DFT results

Formula; Space group; System; Functional; Remark; Phonon frequency (below which 50% of the heat is carried) [THz]; Phonon mean free path (below which 50% of the heat is carried) [nm]
3C-SiC; F-43m; Hf on Si's site, neutral, 1e20 defects/cm³, 300 K, relaxation-time approximation; HSE06 (partly with r2SCAN force constants) + T-matrix and Boltzmann transport; "the same calculation in r2SCAN missed its lab check; from a small supercell, whose images affect the defect strongly"; 6.4; 76